scalar-relativistic LDA run on isolated neutral Mg–Rh atom pair, zero of energy at infinitely separated atoms, lowest electronic state obtained (remark: not checked against measurements) finished: interaction energy (0.2 Å apart) = 9882.2 eV, interaction energy (0.25 Å apart) = 6058.7 eV, interaction energy (0.3 Å apart) = 3957.7 eV, interaction energy (0.35 Å apart) = 2735.9 eV, interaction energy (0.4 Å apart) = 1966.8 eV, interaction energy (0.45 Å apart) = 1422.4 eV
r2SCAN meta-GGA run on cubic Cu in Fm-3m, W_Cu + O_i defect complex, cell with 108 lattice sites, defect–defect distance 1.89 Å, 3 bridging host atoms, O 3-fold coordinated to Cu (remark: not checked against measurements) finished: binding energy (positive if they attract) = 0.446 eV
PBE0-D3(BJ)//ωB97X-D3(BJ) run on the gas-phase dissociative ionization e⁻ + C7F8 → C7F7⁺ (SMILES F[C](F)c1c(F)c(F)c(F)c(F)c1F) + F + 2 e⁻, parent molecule: octafluorotoluene finished: thermochemical threshold energy at 0 K = 12.34 eV
r2SCAN molecular dynamics run on clean AlN(10-10) surface, recoil ejection of N from the surface, PKA: N with 4 N–Al bonds to the surface, depth from topmost atom: 0.84 Å, E_PKA = 12.51 eV, direction: outward normal, cell: 0.93 nm², temperature: 0 K, one trajectory finished: greatest force pulling the N back = 5.83 eV/Å, rise of the N at the greatest force = 1.78 Å, angle of its flight from the normal (as the N comes clear) = 32 degrees, kinetic energy of its lateral motion (as the N comes clear) = 0.15 eV, kinetic energy of the slab (as the N comes clear) = 1.35 eV, largest displacement in the slab (as the N comes clear) = 0.54 Å
PBE0-D3(BJ) on r2SCAN+rVV10 geometries run on phosphorus-doped oxide (PSG) with 1 P per 8 Si (Si32P4O74 cell), one Xe atom (remark: not checked against measurements; the glass is a bond-switching model; in some cells counted from a lower form of the glass) finished: solution energy at the lowest site (from the free gas, negative if bound, median over 5 cells) = -0.19 eV
HISS run on interstitial H in amorphous In-Zn oxide (In:Zn = 1:5), mean over samples, Fermi level at the conduction band minimum, against ½H2 (remark: a learned potential made the glass; not checked against measurements) finished: formation energy at the most stable site (charge +1) = -0.88 eV, formation energy at the most stable site (charge -1, counting only the hydride at -1) = 0.23 eV
ωB97M-V//r2SCAN+rVV10 run on clean (010)-oriented β-Ga2O3 slab, reaction Ga(HCOO)2* + HCOOH(g) → Ga(HCOO)3* + H* (on O) at a top Ga atom (originally bonded to 3 O), cell area 1.37 nm² (remark: not checked against measurements; a state may be metastable; the surface is metastable, as it has a lower form) finished: reaction energy of the ligand's uptake = -1.96 eV
r2SCAN meta-GGA run on Al-for-Rh substitution at the Σ5 (310)[001] symmetric tilt grain boundary in RhAl of CsCl type, substituting on the most compressed Rh site, one antisite atom per 0.84 nm² (remark: not checked against measurements) finished: segregation energy from a substitutional site in bulk RhAl (negative if bound) = -0.34 eV